First-principles data

We ran PBEsol on the (10-10) surface of HfZrC2 (space group R-3m) (4.7 Å film) and found that its surface energy σ is 4.22 J m-2.

When the (100) facet of Pt2InAs (space group Pmn2_1) (d_slab = 7.4 Å) is calculated with PBE (remark: doubtful: it includes the strain energy of another functional's geometry), the surface energy σ is 0.97 J m-2.

When the (110) facet of Fe2CoPd (space group P4/mmm) (d_slab = 7.8 Å) is calculated with PBE, the surface energy σ is 2.00 J m-2.

We ran rigid-ion Morse (force field) on the (11-20) surface of LiFeO2 (space group R-3m) (5.6 Å film) and found that its surface energy σ is 3.20 J m-2.

We ran r2SCAN on the (110) facet of SiO2 (space group C222_1) (d_slab = 4.4 Å) and found that its surface energy σ is 0.67 J m-2. When SiO2 (amorphous) is measured, the mean surface energy is 0.259 J/m² (296 K, surface in air, HF solution calorimetry).

We ran PW91 on the (11-20) facet of InGaAlSb3 (space group P3m1) (d_slab = 6.6 Å) (remark: doubtful: it includes the strain energy of another functional's geometry) and found that its surface energy σ is 0.45 J m-2.

When the (100) surface of SrSnP (space group P4/nmm) (8.6 Å film) is calculated with r2SCAN (remark: doubtful: it includes the strain energy of another functional's geometry), the surface energy σ is 0.76 J m-2.

When the (11-20) surface of CaEu (space group P-6m2) (11.7 Å film) is calculated with MACE-MPA-0 (machine-learned potential), the surface energy σ is 0.44 J m-2.